| Compound | Space group | System | Functional | Remark | Result |
|---|---|---|---|---|---|
| BaPd2Au | R-3m, No. 166 | - | PET-OMat-S (machine-learned potential) | - | formation enthalpy -0.53 eV atom⁻¹ |
| Mg5Ni | P4/mmm | (110) surface, 4.4 Å film | PBEsol+DMFT | - | maximum dynamically screened moment of a d shell in the paramagnetic state 0.059 μ_B; largest instantaneous d-electron local moment 0.836 μ_B; QP mass enhancement 1.083 |
| Mo3ReS6Te2 | Pmm2, No. 25 | neutral Te_{i}, 24-atom cell, from the pure elements | HSE06+D3(BJ) | doubtful: it includes the strain energy of another functional's geometry | formation energy 2.29 eV |
| Ca2MgO3 | P-3m1 | (11-20) surface, 9.7 Å film | DFT-HSE06 | - | CBM depth below vacuum 1.16 eV |
| TaW2Mo | F-43m, No. 216 | - | HISS+SOC | - | computed E_gap 0.00 eV |
| HfZr3Ti4N4 | Pm, No. 6 | neutral v_{N} (next to 5 Ti and 1 Zr), 24-atom cell | DFT-PBEsol | - | average DOS within approximately ±0.4 eV of the Fermi level 0.636 states/eV per atom |
| AgCuAl | P21/m, No. 11 | - | SOGGA | doubtful: it includes the strain energy of another functional's geometry | formation enthalpy -0.12 eV atom⁻¹ |
| cubic barium stannate | Pm-3m, No. 221 | Gd_{Ba}, 25% Gd | PBEsol+SOC | doubtful | net μ_spin per cell 6.798 μ_B; largest on-site spin moment 6.697 μ_B; magnitude of the largest atomic orbital magnetic moment 0.128 μ_B |
| ZnCd3STe3 | R3m, No. 160 | - | DFT-HSE06 | - | average volume per atom 31.0 A^3/atom |
| Mg8C8GeN15 | P1, No. 1 | middle pair | PET-OMat-S (machine-learned potential) | - | energy change ΔE on forming the pair from isolated defects -2.304 eV |
| PdPtNi2Si4 | Pm, No. 6 | - | DFT (LDA) | - | computed E_gap 0.00 eV |
| Sc4SiTe3 | P2/c | neutral Si vacancy, 32-atom cell, from the pure elements | PET-OMAD-S (machine-learned potential) | - | formation energy 3.04 eV |
| LaScNi2Si2(11-20) | P-3m1, No. 164 | 6.2 Å film | DFT-HSE06 | doubtful: it includes the strain energy of another functional's geometry | surface energy 1.69 J/m2 |
| Ru2Al3 | I4/mmm, No. 139 | Sb_{Ru}, 1 in 10 | SCAN | doubtful: the average over energy may be far from the value at the Fermi level itself, and can even change the other way | average DOS within approximately ±0.4 eV of the Fermi level 0.276 states/eV per atom |
| Nb3Te2 | I4/mmm, No. 139 | 2D sheet, 2 layers | DFT (LDA) | - | average DOS within approximately ±0.2 eV of the Fermi level 0.498 states/eV per atom |
| Mn2AuC | R-3m | (11-20) surface, 5.8 Å film | PBEsol+DMFT | - | maximum dynamically screened moment of a d shell in the paramagnetic state 3.160 μ_B; largest instantaneous d-electron local moment 3.401 μ_B |